Calculated properties

Task: estimate the ωB97X-D3(BJ) result for gaseous tBu-dad⁻ (doublet, anion of: 1,4-di-tert-butyl-1,4-diazabutadiene).
Answer: max Hirshfeld ρ_spin on one CH3 group 0.02, Hirshfeld spin population on each C atom that bears no H 0.02, Hirshfeld spin density on each nitrogen atom 0.30 and sum of Hirshfeld atomic spin populations within each CH group 0.14